Calculated properties

triclinic Ag1 F8 Rb6 [No. 2] by r2SCAN meta-GGA → energy offset ΔE to the next same-spin valence band 0.77 eV, E_VBM − E_VBM(opposite spin) 0.17 eV
monoclinic Ag4 Gd4 Rb2 S9 [No. 12] by r2SCAN meta-GGA → largest local spin moment inside an integration sphere 6.97 Bohr magnetons
trigonal Br6 Na1 Re1 Tl1 [No. 163] by r²SCAN+rVV10 shifted to the HSE06 gap → calculated absorption onset energy minus bandgap 0.04 eV, absorption threshold for vertical transitions at α = 10 μm⁻¹ 2.67 eV, coefficient of direct absorption for 589 nm light 0.00 per μm, photovoltaic efficiency limit of a 0.5 μm film from direct optical transitions 12.6 %
K3CaMn2Cl9 [P-3m1] by r²SCAN+U+rVV10 → formation energy per atom -2.09 eV/atom
orthorhombic C4H14GaN [No. 62] by r²SCAN+rVV10 → absolute value of the nuclear quadrupole coupling constant of gallium 70.8 MHz, highest ν_NQR(Ga) 35.4 MHz
rhombohedral Cd1 Ni4 O8 [No. 166] by HSE06 hybrid DFT → highest Ni on-site moment magnitude within atom-centered spheres 1.70 Bohr magnetons
orthorhombic Ca1 Ga1 Ir1 Zn1 [No. 38] by r2SCAN meta-GGA → lightness (L*) 82, CIELAB a* 0.00, b* (CIELAB color) 5, C* 5
monoclinic Ba2 Cr2 Cu1 F14 Mg1 [No. 15] by r²SCAN+U → convex hull distance ΔE_hull 24 meV/atom, calculated density 4.69 g cm⁻³
trigonal Cl6 Cs1 Mn1 Pu1 [No. 149] by r²SCAN+U → average atomic basin volume of cesium from Bader analysis 39.9 Å^3, average atomic basin volume of manganese from Bader analysis 11.5 Å^3, average atomic basin volume of plutonium from Bader analysis 20.7 Å^3, average atomic basin volume of chlorine from Bader analysis 34.4 Å^3
monoclinic H8 Ir1 O8 Sr2 [No. 14] by HSE06 hybrid DFT → highest Ir on-site moment magnitude within atom-centered spheres 0.54 Bohr magnetons
rhombohedral Cu1 Rh2 Sn4 [No. 166] by r2SCAN meta-GGA → volume 20.0 Å³ per atom
orthorhombic Ca3 Tl5 [No. 63] by r2SCAN meta-GGA → Ca 3d contribution to N(E_F) in states per eV per Ca atom 0.30, Tl 6s contribution to N(E_F) in states per eV per Tl atom 0.055, Tl 6p contribution to N(E_F) in states per eV per Tl atom 0.37
Ba6PdP2N [P21/c] by r²SCAN+rVV10 → net magnetic moment μ 0.10 μ_B/atom
tetragonal Au2 Sn2 Sr1 [No. 129] by r2SCAN meta-GGA → main component V_zz of the EFG tensor at Sr 1.56 ×10²¹ V/m², electric field gradient asymmetry η at the strontium nucleus 0.00, absolute value of the nuclear quadrupole coupling constant of strontium 11.5 MHz, highest ν_NQR(Sr) 1.91 MHz
rhombohedral Mg9 Si5 [No. 167] by r²SCAN shifted to the HSE06 gap → calculated absorption onset energy minus bandgap 0.57 eV, absorption threshold for vertical transitions at α = 10 μm⁻¹ 1.27 eV, coefficient of direct absorption for 589 nm light 58 per μm, photovoltaic efficiency limit of a 0.5 μm film from direct optical transitions 9.2 %
triclinic Br8 Mn7 O18 Sb10 [No. 2] by r²SCAN+U+rVV10 → conduction-band effective mass 2.00 m0
Cs2YbBr4 [I4/mmm] by r²SCAN shifted to the HSE06 gap + spin-orbit coupling → ordinary-ray index of refraction at a wavelength of 589 nm 1.77, refractive index for 589 nm light polarised parallel to the c-axis 1.71
Ca4Sb3 [I-43d] by r²SCAN+rVV10 → absolute value of the nuclear quadrupole coupling constant of antimony 66.0 MHz, highest ν_NQR(Sb) 19.8 MHz
tetragonal B2 Ir5 Mg2 W1 [No. 127] by r2SCAN meta-GGA → plasma energy 3.56 eV, Fermi velocity v_F (rms) 6.14 ×10⁵ m/s, bulk resistivity × electron mean free path 24.6 ×10⁻¹⁶ Ω m², minimum plasma frequency 2.84 eV, Drude plasma energy (maximum over directions) 4.68 eV, resistivity scaling figure of merit ρλ for the best axis 12.8 ×10⁻¹⁶ Ω m²
rhombohedral Ga3 In1 La4 [No. 166] by r2SCAN meta-GGA → plasma energy 3.39 eV, Fermi velocity v_F (rms) 5.23 ×10⁵ m/s, bulk resistivity × electron mean free path 26.4 ×10⁻¹⁶ Ω m², minimum plasma frequency 3.28 eV, Drude plasma energy (maximum over directions) 3.45 eV, resistivity scaling figure of merit ρλ for the best axis 25.4 ×10⁻¹⁶ Ω m²
K3Ag(SCN)4 [P21/c] by r2SCAN meta-GGA → b-axis hole effective mass 14 m0, m_h at 3° to [001] 16 m0
tetragonal Fr3 H5 Mg1 [No. 140] by r²SCAN+rVV10 → formation energy per atom -0.30 eV/atom
trigonal Al1 C1 Ta1 Zr1 [No. 164] by r2SCAN meta-GGA → 2p orbital population per C atom (occupied states) 3.2, band center ε_2p − E_F of occupied C states -4.03 eV
tetragonal Hf3 Rh2 Ti1 [No. 123] by r2SCAN meta-GGA → bulk modulus B_0 154 GPa